Calculated properties

[SCAN+rVV10] WAl5 (space group P6322): density of states within about 0.4 eV of the Fermi level = 0.195 states/eV per atom
[DFT (PBEsol)] Au2Cu4MgZn (space group C222, orthorhombic): formation energy = -0.16 eV per atom
[HSE06 hybrid DFT] MoOCl3 (space group P21/c, monoclinic), Nb dopant on a Mo site, 1 out of 8: theoretical widest gap near the Fermi level = 2.597 eV, theoretical gap between filled and empty levels = 2.597 eV, net spin moment of the cell = 7 μB, largest spin moment on one atom = 0.470 μB
[DFT (PBEsol)] MnCo3Se4 (space group P-43m, cubic), Fe dopant on a Mn site, 1 out of 4: density of states within about 0.4 eV of the Fermi level = 0.916 states/eV per atom, spin polarisation near the Fermi level = -6.50 %, largest spin moment on one atom = 1.154 μB
[PET-MAD-S 1.6 (machine-learned potential)] Au3InSb2 (space group I4/mmm), (110) surface, 8.4 Å film: surface energy = 0.35 J/m²
[r2SCAN meta-GGA] CaMgRuH6 (space group F-43m): lattice constant a = 6.905 Å
[DFT-LDA] InAlAsSb(11-20) surface (space group R3m, rhombohedral), 4.3 Å thick: electron affinity = 3.77 eV
[r2SCAN meta-GGA] PbCd3Se3Te (space group Pmm2), As substituting for Te, 1 in 4: substitution energy = 1.57 eV